formula  symmetry  method  ε1 at 633 nm  optical dielectric constant (imaginary part, 633 nm)
AuCu₆Ni  P4/mmm, #123  r²SCAN  -13  15
Rh4SnSi3  Pm  r²SCAN  16  18
AuGaMg  P6̄2m, #189  r²SCAN  -13  19
CaZn10Ga2  Fmmm  r²SCAN  -27  36
Mg4AgAu15  P4/mmm  r²SCAN  -12  5.7
Cr₂NiRh₅  I4/mmm, #139  r²SCAN  -12  36
AsBi₂Pt₆  C2/m, #12  r²SCAN  2.2  26
Au₃Ca₂Ge₄Mg  P4̄m2, #115  r²SCAN  1.2  14
TiIrAuZn  P4mm  r²SCAN  -0.89  23
Ca2NiSi3  Fmmm  r²SCAN  3.3  12
CsHg₃Pd  Pm3̄m, #221  r²SCAN  -1.9  5.7
B₂Rh₅TiY₂  P4/mbm, #127  r²SCAN  5.1  17
CuGePd  C2/m, #12  r²SCAN  -7.4  21
MoRhTi₂  P4/mmm, #123  r²SCAN  -5.0  29
Sr2Au2Ge  C2/m  r²SCAN  -3.7  12
AlIrMnRh  F4̄3m, #216  r²SCAN  4.8  21
BiC₂InZr₄  P6̄m2, #187  r²SCAN  1.2  17
CuPdSr  P6̄m2, #187  r²SCAN  2.7  13
CaLa2Ni2  P4/mbm  r²SCAN  -4.0  22
CuIn₃  P2₁/m, #11  r²SCAN  -38  26
AuCa₆Ir  P3̄1c, #163  r²SCAN  -7.0  7.7
Au₂Sr₂Y  P4/mbm, #127  r²SCAN  -9.3  12
BaPdSb  P6₃/mmc, #194  r2SCAN+rVV10  -0.90  11
AuNb₂Ni₂  P4/mbm, #127  r²SCAN  6.7  24